Calculated properties

## monoclinic hafnium oxide, Cd on the Hf site (Cd_Hf), net spin 0 μB at charge 0 and 1 μB at charge -1
DD-r²SCAN results
remark: a lower electronic state was found; one charge is never the lowest (negative U); one vibration describes it poorly; the host also self-traps holes; such barriers missed their lab check, and real ones can be far lower
E_b,p (classical, CC diagram, q = -1 before capture): 0.26 eV

## beta-silicon nitride, Ga on the Si site (Ga_Si), net spin 1 μB at charge 0 and 0 μB at charge -1
DD-r²SCAN results
remark: from an extrapolated curve; such barriers missed their lab check, and real ones can be far lower
E_b,p (classical, CC diagram, q = -1 before capture): 0.05 eV
Marcus activation energy for hole capture by the defect in charge state -1: 0.02 eV